AgCu (space group R-3m) was studied in mBEEF (remark: doubtful: it includes the strain energy of another functional's geometry), where its ΔEf equals 0.1 eV/atom.